First-principles data

At the PET-OMAD, anharmonic (SCPH), on a structure that the potential relaxed and DFT didn't level, Al4 Sr1 [I4/mmm] (temperature: 1000) shows a static frequency of the softest supercell mode at 1000 K from SCPH with an MLIP of 40 cm-1, a static-limit frequency of the lowest-lying mode that doubles the unit cell, from SCPH at 1000 K with a machine-learned force field of 60 cm-1, a lowest static optical phonon frequency at Γ (SCPH, ML potential, 1000 K) of 90 cm-1, an anharmonicity score σ^A with quantum zero-point fluctuations at 1000 K from SCPH using an MLIP of 0.42, a MLIP-based SCPH volume V at T = 1000 K of 22.99 Å³ per atom and a F_vib(1000 K, SCPH, MLIP) of -354.8 meV/atom.